Simulation summary

formula  functional  remark  result
non-crystalline SiC$_{1.381}$ (ρ = 2.582 g/cm³)  r²SCAN+rVV10  a learned potential made the glass; this method failed its lab check; its conductivities tend to be low  κ$_{AF}$ at 100 K 0.496 W/mK; κ$_{AF}$ at 150 K 0.786 W/mK; κ$_{AF}$ at 200 K 0.990 W/mK; κ$_{AF}$ at 250 K 1.13 W/mK; κ$_{AF}$ at 400 K 1.34 W/mK; κ$_{AF}$ at 500 K 1.40 W/mK
amorphous Ge12Se50Te38  r²SCAN+rVV10  a learned potential made the glass; this method failed its lab check; its conductivities tend to be low  κ$_{AF}$ at 100 K 0.119 W/mK; κ$_{AF}$ at 150 K 0.124 W/mK; κ$_{AF}$ at 200 K 0.125 W/mK; κ$_{AF}$ at 250 K 0.126 W/mK; κ$_{AF}$ at 400 K 0.127 W/mK; κ$_{AF}$ at 500 K 0.127 W/mK
non-crystalline zirconium yttrium oxide (Zr$_{0.52}$Y$_{0.48}$O$_{1.76}$)  r²SCAN+rVV10  a learned potential made the glass; this method failed its lab check; its conductivities tend to be low  κ$_{AF}$ at 600 K 1.11 W/mK
non-crystalline hafnium scandium oxide (Hf$_{0.51}$Sc$_{0.49}$O$_{1.755}$)  r²SCAN+rVV10  a learned potential made the glass; this method failed its lab check; its conductivities tend to be low  κ$_{AF}$ at 100 K 0.424 W/mK; κ$_{AF}$ at 150 K 0.615 W/mK; κ$_{AF}$ at 200 K 0.758 W/mK; κ$_{AF}$ at 250 K 0.859 W/mK; κ$_{AF}$ at 400 K 1.02 W/mK; κ$_{AF}$ at 500 K 1.06 W/mK
non-crystalline aluminum magnesium hafnium silicon oxide (Al$_{0.41}$Mg$_{0.27}$Hf$_{0.18}$Si$_{0.14}$O$_{1.525}$)  r²SCAN+rVV10  a learned potential made the glass; this method failed its lab check; its conductivities tend to be low  κ$_{AF}$ at 100 K 0.426 W/mK; κ$_{AF}$ at 150 K 0.646 W/mK; κ$_{AF}$ at 200 K 0.809 W/mK; κ$_{AF}$ at 250 K 0.927 W/mK; κ$_{AF}$ at 400 K 1.12 W/mK; κ$_{AF}$ at 500 K 1.18 W/mK
amorphous Y71Si29 oxide  r²SCAN+rVV10  a learned potential made the glass; this method failed its lab check; its conductivities tend to be low  κ$_{AF}$ at 100 K 0.445 W/mK; κ$_{AF}$ at 150 K 0.598 W/mK; κ$_{AF}$ at 200 K 0.700 W/mK; κ$_{AF}$ at 250 K 0.768 W/mK; κ$_{AF}$ at 400 K 0.874 W/mK; κ$_{AF}$ at 500 K 0.907 W/mK
amorphous B52C48 at 2.981 g/cm³  r²SCAN+rVV10  a learned potential made the glass; the glass is under strong stress; this method failed its lab check; its conductivities tend to be low  κ$_{AF}$ at 100 K 0.476 W/mK; κ$_{AF}$ at 150 K 0.924 W/mK; κ$_{AF}$ at 200 K 1.37 W/mK; κ$_{AF}$ at 250 K 1.75 W/mK; κ$_{AF}$ at 400 K 2.53 W/mK; κ$_{AF}$ at 500 K 2.82 W/mK
amorphous Si42C41H17 at 1.916 g/cm³  r²SCAN+rVV10  a learned potential made the glass; this method failed its lab check; its conductivities tend to be low  κ$_{AF}$ at 600 K 0.909 W/mK
amorphous Si73C27 at 2.199 g/cm³  r²SCAN+rVV10  a learned potential made the glass; this method failed its lab check; its conductivities tend to be low  κ$_{AF}$ at 100 K 0.346 W/mK; κ$_{AF}$ at 150 K 0.489 W/mK; κ$_{AF}$ at 200 K 0.575 W/mK; κ$_{AF}$ at 250 K 0.629 W/mK; κ$_{AF}$ at 400 K 0.702 W/mK; κ$_{AF}$ at 500 K 0.722 W/mK
non-crystalline S-Te-Ge (38 at.% Te and 20 at.% Ge, balance S)  r²SCAN+rVV10  a learned potential made the glass; the alloy has partly unmixed; this method failed its lab check; its conductivities tend to be low  κ$_{AF}$ at 100 K 0.123 W/mK; κ$_{AF}$ at 150 K 0.133 W/mK; κ$_{AF}$ at 200 K 0.138 W/mK; κ$_{AF}$ at 250 K 0.140 W/mK; κ$_{AF}$ at 400 K 0.144 W/mK; κ$_{AF}$ at 500 K 0.145 W/mK
non-crystalline silicon germanium aluminum oxide (Si$_{0.56}$Ge$_{0.24}$Al$_{0.2}$O$_{1.9}$)  r²SCAN+rVV10  a learned potential made the glass; this method failed its lab check; its conductivities tend to be low  κ$_{AF}$ at 600 K 0.848 W/mK
amorphous Si23Se77  r²SCAN+rVV10  a learned potential made the glass; this method failed its lab check; its conductivities tend to be low  κ$_{AF}$ at 100 K 0.118 W/mK; κ$_{AF}$ at 150 K 0.128 W/mK; κ$_{AF}$ at 200 K 0.134 W/mK; κ$_{AF}$ at 250 K 0.137 W/mK; κ$_{AF}$ at 400 K 0.142 W/mK; κ$_{AF}$ at 500 K 0.143 W/mK